| formula | symmetry | functional | remark | formation energy [eV per atom] | measured |
|---|---|---|---|---|---|
| HfZr2PdNi3Sb4 | Pm | SevenNet-l3i5 (machine-learned potential) | - | -0.6 | - |
| Fe3IrSi4 | R3 | LAK | doubtful: it includes the strain energy of another functional's geometry | -0.1 | - |
| Ag2O (argentous oxide) | Imma | SCAN | doubtful: it includes the strain energy of another functional's geometry | -0.1 | Ag2O (Pn-3m): formation enthalpy -31.1 kJ/mol (298.15 K) |
| Ni2PtCoW2 | P4mm | DFT-PBEsol | - | 0.0 | - |